DFT results

At the r2SCAN level, VFe2Pd2Pt4 (#8) (remark: doubtful) shows an average distance from Pd to its 12 nearest neighbors of 2.756 Å and an average distance from Pt to its 12 nearest neighbors of 2.756 Å. According to PBEsol, Co4PdPt2Mn2 (#12) has an average distance from Pd to its 12 nearest neighbors of 2.622 Å and an average distance from Pt to its 12 nearest neighbors of 2.644 Å. At the r2SCAN level, Mn2FePtPd8 (#8) shows an average distance from Pd to its 12 nearest neighbors of 2.749 Å. At the PBEsol level, Fe2Co3NiPd2 (#2) shows an average distance from Pd to its 12 nearest neighbors of 2.565 Å. According to r2SCAN, Ti4Pd3Pt (#42) has an average distance from Pd to its 12 nearest neighbors of 2.796 Å. At the PBEsol level, Fe2Co4PdPt5 (#8) shows an average distance from Pd to its 12 nearest neighbors of 2.702 Å and an average distance from Pt to its 12 nearest neighbors of 2.687 Å. According to r2SCAN, Ni7PdAu6Al2 (C2) has an average distance from Pd to its 12 nearest neighbors of 2.729 Å and an average distance from Ni to its 12 nearest neighbors of 2.688 Å. According to r2SCAN, Au4Li2Pd (#71) has an average distance from Pd to its 12 nearest neighbors of 2.825 Å. According to PBEsol, Co2PdPtNi8 (#12) has an average distance from Pd to its 12 nearest neighbors of 2.530 Å and an average distance from Pt to its 12 nearest neighbors of 2.529 Å. According to r2SCAN, Cu2Pd4AuSn (#38) has an average distance from Pd to its 12 nearest neighbors of 2.778 Å. At the PBEsol level, CoPd5Cu6Sn4 (#69) shows an average distance from Pd to its 12 nearest neighbors of 2.743 Å. At the r2SCAN level, Nb2Pt2Ag5Pd3 (Cm) shows an average distance from Pd to its 12 nearest neighbors of 2.855 Å and an average distance from Ag to its 12 nearest neighbors of 2.858 Å. According to r2SCAN, WPd7Pt (#44) has an average distance from Pd to its 12 nearest neighbors of 2.770 Å. At the r2SCAN level, CuPdCo8Ni (#8) shows an average distance from Pd to its 12 nearest neighbors of 2.571 Å and an average distance from Cu to its 12 nearest neighbors of 2.549 Å. According to r2SCAN, Pd2Co8Ni (C2/m) has an average distance from Pd to its 12 nearest neighbors of 2.604 Å. According to PBEsol, Ti2MnPd3Cd2 (#69) (remark: doubtful) has an average distance from Pd to its 12 nearest neighbors of 2.864 Å.